Computed values

crystal & symmetry & system & theory & remark & result \\
\hline
hydroxylated monoclinic ZrO2(-111), with 4.5 bridging OH per nm² & - & C atom (in C4H11N2Zr; bonded to 2 H, N and Zr, and to Zr of the surface) of the adsorbed product of the step O-Zr(NMe2)3* → O-Zr(NMe2)(NMeCH2)* + HNMe2 (earlier: Zr(NMe2)4 binds at O-H and loses NMe2 as HNMe2), coverage 0.75 per nm² & PBEsol ΔSCF on r2SCAN+rVV10 geometries & not checked against measurements; the product may have lower forms & C 1s XPS binding-energy shift referenced to the 8-atom mean for C bonded to 3 H and N in gaseous Zr[N(CH3)2]4 -2.21 eV \\
Mo(CO)₆ adsorbate on an unpassivated Si₀.₅Ge₀.₅(100) substrate, p(2×2) buckled-dimer reconstruction & - & molecular adsorption, coverage 0.82 nm⁻² & rev-vdW-DF2//r2SCAN+rVV10 & the same calculation in r2SCAN+rVV10 missed its lab check; one random arrangement of the alloy; at best metastable, as a reacted form is lower in r2SCAN+rVV10 & adsorption energy (negative if bound) -0.43 eV \\
amorphous mixed oxide of indium, gallium and zinc in the atomic proportions 2:3:1 & - & In atom (bonded to 5 O; 2.60 Å from the defect) at an O vacancy with one H 2.5 Å away (charge -1; as H on metal; the missing O was bonded to 2 In, 1 Ga and 1 Zn; the metals nearest to the vacant site are In at 1.6 Å, Ga at 1.7 Å, Zn at 2.3 Å, In at 2.6 Å and In at 3.5 Å) & LAK on r2SCAN geometries & such values missed their lab check, which had only other elements; a learned potential made the glass; metals trap two of the electrons, and in HSE06 such forms are almost never as stable as charge +1 & C_Q (e²qQ/h) of ¹¹⁵In -208 MHz \\
monoclinic HfO2 & P21/c & interstitial Ir, charge 0, spin 1/2, about C1 symmetry, nucleus: O with 1 Ir at 2.08 Å and 3 Hf at 2.14 to 2.16 Å, 2.08 Å from the atom with the most spin & DD-PBE0 on HSE06 geometries & this charge is never the stable one & a$_{iso}$(¹⁷O) -4.90 MHz; electron–nuclear dipolar coupling constant T for ¹⁷O (A∥ = A$_{iso}$ + 2T) -2.41 MHz; ¹⁷O quadrupole coupling constant -4.09 MHz; net spin within the atom's Voronoi cell 0.015 electrons \\
HfO$_{2}$:(Y,Nb) in the polar Pca2₁ phase, on 6.25% and 6.25% of cation sites respectively & - & 0% biaxially strained (001) film, disorder represented by a single Hf$_{28}$Y$_{2}$Nb$_{2}$O$_{64}$ SQS, concerted polarization flip, polar and spacer layers exchanging roles & HSE06 on r2SCAN+rVV10 geometries & not checked against measurements & energy barrier for polarization reversal 60.9 meV per formula unit \\
AlAs:S (F-43m, [S] = 1.4×10²¹ cm⁻³, 6.25% of the As sublattice) & - & periodically doped with neutral impurities, r2SCAN cell parameters from before doping, excluding SOC & HSE06 on r2SCAN geometries & not checked against measurements & valence-band shift ΔE$_{v}$ relative to the undoped crystal, aligned at the host cores -0.110 eV; unfolded spectral weight of the valence band maximum 94 %; S contribution to the valence band maximum 1.6 %; conduction-band shift ΔE$_{c}$ relative to the undoped crystal, aligned at the host cores -0.110 eV; CBM spectral weight 97 %; S character at the bottom of the conduction band 4.8 % \\
amorphous oxide of Ga and Zn in the atomic ratio 1:1 & - & O atom (bonded to 3 Ga; 3.95 Å from the defect) at interstitial H (charge +1; as a hydroxyl; nearest metals Zn at 2.4 Å, Zn at 2.4 Å, Zn at 2.6 Å, Ga at 2.7 Å and Zn at 2.7 Å) & r²SCAN & such values missed their lab check; a learned potential made the glass; includes a lasting rearrangement of the glass & C_Q(¹⁷O) 6.33 MHz; η (EFG) 0.45 \\
bilayer of ZrSSe (S-Zr-Se from the bottom) on ZrSSe (Se-Zr-S from the bottom) in AcB CaB stacking & - & stacking sequence read from the bottom up, capital letters denote anions & rev-vdW-DF2 & not checked against measurements & potential step (top vacuum minus bottom vacuum) -18.8 mV; interlayer shear mode frequency in the rigid-layer approximation 14.4 1/cm; interlayer breathing mode frequency in the rigid-layer approximation 35.0 1/cm; site-averaged interlayer electrostatic potential difference φ$_{upper}$ − φ$_{lower}$ -13.4 mV \\
In on Hf's site near the interface of amorphous HfO2 on amorphous In2O3 & - & 5.4 Å into the amorphous HfO2 from interface 1, at a site bonded to 7 O & HSE & one site in one model; a metastable level; includes a wider rearrangement of the stack; involves a charge at which the stack's own anions bond to each other; this method missed its lab check & (+1/0) charge transition level above the VBM of amorphous In$_{2}$O$_{3}$ 1.51 eV; separation between the amorphous In$_{2}$O$_{3}$ conduction-band edge and the +1/0 trap level, E$_{C}$ − E$_{t}$ 0.53 eV; (+1/0) charge transition level above the VBM of amorphous HfO$_{2}$ 1.77 eV; separation between the amorphous HfO$_{2}$ conduction-band edge and the +1/0 trap level, E$_{C}$ − E$_{t}$ 3.78 eV \\
clean Ta(110) surface & - & C atom (in C8H13Pt; bonded to 3 H and Pt) of reacted Pt(MeCp)Me3 (split into C8H13Pt (on Ta) and CH3 (on Ta)), coverage 0.81 × 10¹⁴ cm⁻² & r2SCAN+rVV10 & other products may be lower & d(C–H) 1.09 Å; d(C–Pt) 2.14 Å; height above the topmost non-hydrogen atom of the adsorbate-free surface 4.0 Å \\
interstitial O in the HfO$_{2}$/Ge(001) interface region & - & 0.5 Å into the Ge from interface 1, the upper (001) face of Ge against HfO2, bonded to 2 Ge at charge +2, bonded to 1 Ge + 1 Hf at charge -2 & TASK & one site in one model; includes a wider rearrangement of the stack; not converged with the cell's size; the same calculation in HSE06 missed its lab check & (+2/0) charge transition level above the Ge VBM 0.18 eV \\
CH3CCHC(CH3)O adsorbed on Al/Cu-terminated θ-CuAl2(101) & - & - & rev-vdW-DF2 & this method missed its lab check; the surface itself rearranges & energy of formation from CH$_{4}$(g), H$_{2}$O(g) and H$_{2}$(g) 4.24 eV \\
Ga dangling bond with three N back-bonds plus an added F atom near the interface between Si$_{3}$N$_{4}$ and the polar faces of GaN & - & 0.6 Å deep in GaN, interface 1, Ga-face (0001) GaN/Si$_{3}$N$_{4}$ & HSE & one site in one model; the defect moves or rebonds away from this site; the site was built around H, so may be tight; a lower structure may be missing; the passivant also bonds to other atoms; not checked against measurements & binding energy relative to an isolated F atom with the Fermi level at the conduction band minimum of GaN (positive = bound) 5.13 eV \\
alpha-Al$_{2}$O$_{3}$ & - & calcium–yttrium defect pair (Ca$_{Al}$–Y$_{Al}$), ground-state configuration in each charge state & DD-r2SCAN & not checked against measurements & relaxation volume (charge state -1, electron reservoir at the VBM) 24.6 Å3; defect relaxation volume in charge state -1 at E$_{F}$ = E$_{CBM}$ 16.6 Å3; gradient of formation energy against tensile biaxial strain, (001) plane, charge -1, p-type limit (E$_{F}$ at VBM) -964 meV/%; strain derivative of the defect formation energy for uniaxial stress along [100] (tensile strain positive), charge state -1, E$_{F}$ at the VBM, minimum over defect orientations -359 meV/%; max. dE_f/dε over orientations (uniaxial stress ∥ [100], tensile ε > 0, q = -1, E$_{F}$ = E$_{VBM}$) -323 meV/% \\
ZnS(110) (B3 structure) with a partially dissociated H$_{2}$S layer (1:1 with surface Zn, one-third present as SH + H) & - & band of the less bonded S-H stretch of hydrogen-bonded SH2 bonded to Zn (one mode per cell) at the reacting site before the step S-H* + SiMe3(NMe2) → S-SiMe3* + HNMe2, 1.2 nm² supercell & r2SCAN+rVV10 & not checked against measurements & out-of-plane IR intensity per cell 0.3 km/mol \\
amorphous In-Ga-Zn oxide (In:Ga:Zn = 1:4:1) & - & H atom (neighbours Ga at 1.57 Å (which has 3 O), Ga at 1.81 Å (4 O); nearest O at 2.25 and 2.31 Å) at interstitial H (charge -1; as H on metal; nearest metals Ga at 1.6 Å, Ga at 1.8 Å, Zn at 2.8 Å, Ga at 3.1 Å and In at 3.2 Å) & r²SCAN & such values missed their lab check, which had only other elements; a learned potential made the glass; usually not the lowest form at this charge & ²H NMR quadrupolar coupling parameter C_Q 0.088 MHz; η (EFG) 0.23 \\